Computed values

r2SCAN on r2SCAN+rVV10 geometries gives the adsorbed product of the step O-H* + SiHMe(OEt)2 → O-SiHMe(OEt)* + EtOH on OH-terminated amorphous SiO$_2$ (4.1 OH nm⁻²) (0.69 nm⁻² coverage) (remark: one small patch, and a learned potential made the glass; the surface is metastable, as it has a lower form; the product may have lower forms) an adsorbate-induced vacuum level shift relative to the adsorbate-free surface of -0.06 eV.